Simulation summary

| Crystal | System | Functional | Remark | Electron trapping cross-section at 300 K, direct multiphonon mechanism, trap charge 0 before capture [cm²] |
|---|---|---|---|---|
| monoclinic hafnium oxide | interstitial C atom, μ_tot(q = 0) = 0 μB, μ_tot(q = -1) = 1 μB, q = 0 in a metastable atomic configuration | r²SCAN + one-dimensional multiphonon theory with HSE06 coupling | one charge is never the lowest (negative U); from an extrapolated curve; depends on where the coupling is taken; such values missed their lab check badly, and real capture can be far faster | 8.7e-15 |